Simulation summary

r2SCAN meta-GGA predicts that Co$_{5}$PdS$_{8}$ (F$\bar{4}$3m) has an interband ε2 (3 eV) of 10 and an interband ε2 (5 eV) of 4.1.
r2SCAN meta-GGA predicts that Ca2Au7Al12 (P-3) has an interband ε2 (3 eV) of 16 and an interband ε2 (5 eV) of 4.6.